DFT results

Formula; Symmetry; Method; Calculated maximum bandgap in the neighbourhood of the Fermi energy [eV]; Calculated HOMO-LUMO energy gap ΔE_HL [eV]; measured
rutile HfO₂; P4₂/mnm; LDA; 3.804; 3.804; HfO2 (phase not stated): band gap 5.65 eV (300 K)